With GGA-PBE, we obtain for a neutral V_O center (site 2 of 6) in SiCO4 (P2) (36-atom supercell, referenced to the pure elements) (remark: doubtful: it includes the strain energy of another functional's geometry) a defect formation enthalpy ΔHf of 3.96 eV. Calculations on a S_I center (site 2 of 3) in a sheet of ordered MgI0.75Br1.25 (S doping level: 11.1%) with r2SCAN+rVV10 yield a conduction band minimum below the vacuum level of 5.69 eV.